DFT results

compound, case, method, remark, result
amorphous In-Ga-Zn-O (In:Ga:Zn = 1:4:1), "Zn atom (neighbours O at 1.95, 2.02, 2.03, 2.10 and 2.33 Å; nearest metal Ga at 2.80 Å), defect-free, quenched sample 2", r²SCAN ΔSCF, not checked against measurements; a learned potential made the glass, core-level Zn 2p binding-energy shift (relative to its element's mean in the defect-free film) 0.09 eV
interstitial H in amorphous In-Ga-Zn oxide (In:Ga:Zn = 3:1:1), "168-atom sample no. 8, Fermi level at the conduction band minimum, against ½H2", r2SCAN meta-GGA, a learned potential made the glass; not checked against measurements, "formation energy at the most stable site (charge +1) -1.70 eV; formation energy at the most stable site (charge -1, counting only the hydride at -1) 1.24 eV"